With LAK, we obtain for Ac2ZnGe (Fm-3m) (on the lattice of Ac2ZnSn) a density of states within about 0.2 eV of the Fermi level of 0.787 states/eV per atom and a mean Fermi velocity of 4.526 10⁵ m/s.

With DFT-PBE, we obtain for InScAl2O6 (P21/c) (-1% biaxial strain in the (001) plane) an energy relative to the unstrained cell of 1.803 meV/atom and a mean in-plane stress, positive in tension of -2.613 GPa.

Calculations on Ta2NbN3 (Imm2) (-2.25% uniaxial strain along [010]) with PET-MAD-S 1.6 (machine-learned potential) yield an energy relative to the unstrained cell of 11.56 meV/atom and a uniaxial stress, positive in tension of -15.66 GPa.

Calculations on cubic perovskite RbZnF3 (Pm-3m) (+2.25% shear strain between [110] and [001]) with HSE06@PBE yield a calculated band gap of 6.30 eV.